crystal; space group; theory; result
tetragonal ordered Hf0.5Ti0.5SiO4; I-4m2; DFT (r2SCAN); "effective hole mass parallel to the ab plane 1.7 mₑ; m*_h,∥c 5.8 mₑ"
Nb3V8Sb; P3m1; DFT (r2SCAN); mean atomic volume 15.1 Å^3/atom
hexagonal ScHf5Zr3; P6_3/mcm; DFT (r2SCAN); "Sc 3d projected DOS at the Fermi level (states/eV per Sc atom) 0.26; Hf 5d projected DOS at the Fermi level (states/eV per Hf atom) 0.46; Zr 4d projected DOS at the Fermi level (states/eV per Zr atom) 0.52"
MoRh6In; P4/mmm; DFT (r2SCAN); compression modulus 244 GPa
monoclinic RbAg2F7; C2/c; r2SCAN shifted to the HSE06 gap; "static index of refraction (electronic only) 1.73; high-frequency dielectric constant 3.00; real part of the complex refractive index at 589 nm 1.81; birefringence Δn at long wavelengths 0.298; birefringence Δn at 589 nm 0.337; Abbe coefficient 11"
monoclinic Y4Pt3Cu; Pm; DFT (r2SCAN); "Y 4d projected DOS at the Fermi level (states/eV per Y atom) 0.79; Pt 5d projected DOS at the Fermi level (states/eV per Pt atom) 0.12; Cu 3d projected DOS at the Fermi level (states/eV per Cu atom) 0.064"
tetragonal Mg5Pt2AgIn2; P4/mbm; DFT (r2SCAN); "small-sphere absorption in water over the 400–700 nm range 15 μm²/μm³; small-sphere absorption in water over the 700–1350 nm range 2.0 μm²/μm³"
trigonal Pu3SeI7; P3m1; r2SCAN+rVV10; "average net Bader charge per Pu atom 1.74 e; average net Bader charge per Se atom -1.08 e; average net Bader charge per I atom -0.59 e"
NaTlHfCl6; P-31c; r2SCAN+rVV10; "shortest Hf–Cl bond length 2.46 angstrom; shortest Na–Cl bond length 2.76 angstrom; shortest Tl–Cl bond length 3.14 angstrom"
LaAlO3; C2/c; r2SCAN shifted to the HSE06 gap; "threshold energy for direct absorption of 1 per micrometer 6.37 eV; calculated absorption threshold measured from the band-gap energy 0.19 eV; threshold energy for direct absorption of 10 per micrometer 6.63 eV; direct optical absorption coefficient α at λ = 589 nm 0.00 per μm; η_max of an ideal 0.5 μm thick solar cell (direct transitions only) 0.0 %"
triclinic C7H15ClN2O4; P1; r2SCAN+rVV10; "K/G 2.61; v_l 4.05 km s⁻¹; transverse elastic wave velocity v_t 2.04 km s⁻¹; average speed of sound 2.29 km s⁻¹; Debye temperature T_D 339 K; minimum lattice thermal conductivity 1.1 W/m-K"
tetragonal HfMoAl6; P4/mmm; DFT (r2SCAN); "absolute value of eQV_zz/h at the molybdenum nucleus 7.78 MHz; frequency of the uppermost Mo NQR line 2.33 MHz"
trigonal RhPd2Sb6; P-31m; DFT (r2SCAN); "Rh 4d projected DOS at the Fermi level (states/eV per Rh atom) 0.32; Pd 4d projected DOS at the Fermi level (states/eV per Pd atom) 0.11; Sb 5s projected DOS at the Fermi level (states/eV per Sb atom) 0.032; Sb 5p projected DOS at the Fermi level (states/eV per Sb atom) 0.44"
monoclinic CsTlCuCl4; P2_1/m; r2SCAN+rVV10; energy separation to the next valence band of the same spin 0.00 eV
tetragonal Ba3Sc2O5I2; I4/mmm; r2SCAN+rVV10; "5p-projected electron count per Ba site in the occupied bands 5.9; occupied Ba 5p band center relative to the valence band maximum -10.96 eV; 3d-projected electron count per Sc site in the occupied bands 1.3; occupied Sc 3d band center relative to the valence band maximum -2.31 eV; 2p-projected electron count per O site in the occupied bands 5.2; occupied O 2p band center relative to the valence band maximum -1.79 eV"
monoclinic Na2Ca3PuO6; C2/m; hybrid DFT (HSE06); calculated direct gap E_g^dir 3.57 eV